Calculations on the (11-20) surface of Zn2SSe in P3m1 (3.9 Å film) with r²SCAN+D3(BJ) yield a specific surface energy of 0.49 J m⁻².